Calculated properties

ScAl (Pm-3m) / r²SCAN / bulk elastic modulus 81 GPa